DFT results

BeMg2ZnSeTe3 (Amm2) / HSE / polycrystalline transverse sound velocity 2.184 km s⁻¹ / Θ<sub>D</sub> (elastic) 239.9 K
In<sub>4</sub>AlSb<sub>5</sub> (I-4m2) / r²SCAN / polycrystalline transverse sound velocity 2.132 km s⁻¹ / Θ<sub>D</sub> (elastic) 218.1 K
Fr2CuAgTiSe4 (C222) / HISS+SOC / polycrystalline transverse sound velocity 1.582 km s⁻¹ / Θ<sub>D</sub> (elastic) 167.2 K
ScZn2SbSO5 (P1) / MACE-MPA-0 (machine-learned potential) / polycrystalline transverse sound velocity 3.313 km s⁻¹ / Θ<sub>D</sub> (elastic) 471.9 K
Al2SeS (Pmn21) / GGA-PBEsol / polycrystalline transverse sound velocity 2.247 km s⁻¹ / Θ<sub>D</sub> (elastic) 258.0 K
PbGe<sub>2</sub>Te<sub>3</sub> (Cm) / r²SCAN / polycrystalline transverse sound velocity 1.589 km s⁻¹ / Θ<sub>D</sub> (elastic) 166.8 K
FrCsAgGaF<sub>6</sub> (F-43m) / GGA-PBEsol / polycrystalline transverse sound velocity 1.351 km s⁻¹ / Θ<sub>D</sub> (elastic) 176.8 K
Sr<sub>2</sub>Mg<sub>5</sub>Ga<sub>3</sub> (Amm2) / HSE / polycrystalline transverse sound velocity 2.507 km s⁻¹ / Θ<sub>D</sub> (elastic) 281.0 K
Sr2Sb2O2S3 (C2/m) / GGA-PBEsol / polycrystalline transverse sound velocity 2.360 km s⁻¹ / Θ<sub>D</sub> (elastic) 282.2 K
Fe2Co2Al (R-3m) / GGA-PBEsol / polycrystalline transverse sound velocity 3.650 km s⁻¹ / Θ<sub>D</sub> (elastic) 541.9 K
CsTlAg<sub>2</sub>Br<sub>3</sub>Cl (P1) / GGA-PBEsol / polycrystalline transverse sound velocity 0.870 km s⁻¹ / Θ<sub>D</sub> (elastic) 90.26 K
Al<sub>2</sub>Si<sub>2</sub>S<sub>3</sub>O<sub>3</sub> (P1) / HISS / polycrystalline transverse sound velocity 4.648 km s⁻¹ / Θ<sub>D</sub> (elastic) 635.6 K